derived from DFT (r2SCAN) run on Cs4Ag2WSiS8 (C2), start: r²SCAN finished: E_g (r2SCAN starting point of G0W0) = 1.43 eV